First-principles data

At the HSE06 on r2SCAN geometries level, an H atom (neighbours Zn at 1.67 Å (which has 3 O), Zn at 1.68 Å (3 O); nearest O at 2.59 and 2.68 Å) at an O vacancy with one H 2.1 Å away (charge 0; as H on metal; the missing O was bonded to 1 Ga and 3 Zn; the metals nearest to the vacant site are Ga at 1.7 Å, Zn at 2.1 Å, Zn at 2.4 Å, Zn at 2.4 Å and Zn at 3.3 Å) in amorphous Ga-Zn-O with Ga:Zn = 1:2 (remark: a learned potential made the glass; it may ionize in a larger cell; this form is never the stable one in HSE06) shows a local s spin magnetization inside the PAW sphere of 0.003 electrons.